A Ga atom (bonded to 5 O; 3.71 Å from the defect) at interstitial H (charge -1; as H on metal; nearest metals Zn at 1.7 Å, Zn at 1.7 Å, In at 2.6 Å, Ga at 3.3 Å and Zn at 3.3 Å) in amorphous InGaZnO4 was studied in LAK on r2SCAN geometries (remark: such values missed their lab check; a learned potential made the glass; usually not the lowest form at this charge), where its C_Q(⁷¹Ga) equals 9.6 MHz.